Simulation summary

Formula  Symmetry  Case  Functional  Result
Mg2SnGeN4  Pc  temperature: 300  DFT (r2SCAN)  LTC in the direction of easiest heat flow at room temperature from the phonon Boltzmann equation at the r2SCAN level 46.71 W m⁻¹ K⁻¹; mean κ_lat at room temperature with no phonon–isotope scattering (r2SCAN phonon BTE) 48.11 W m⁻¹ K⁻¹; relative weight of four-phonon processes in the scattering of heat-conducting phonons at room temperature (r2SCAN Boltzmann transport) 2.1 %; phonon mean free path at 50% cumulative lattice thermal conductivity at room temperature (BTE, r2SCAN) 387.0 nm; lattice thermal conductivity κ_a at room temperature from r2SCAN BTE calculations 43.16 W m⁻¹ K⁻¹; r2SCAN lattice thermal conductivity κ_L in the b direction at room temperature from the phonon Boltzmann equation 44.37 W m⁻¹ K⁻¹
Cd6PtO8  Fm-3m  -  DFT (r2SCAN)  LTC in the direction of easiest heat flow at room temperature from the phonon Boltzmann equation at the r2SCAN level 5.25 W m⁻¹ K⁻¹